Calculated properties

Calculations on AsB2GaO6 [C2] with r2SCAN yield a V/N of 12.9 Å^3/atom.